crystal, space group, method, average electron effective mass [m_0]
MgZn4S3Se2, Imm2, PBEsol, 0.15